First-principles data

La2NiGeO6 in P21/c
functional: r2SCAN+U and HSE06
highest polar LO phonon frequency: 676 cm-1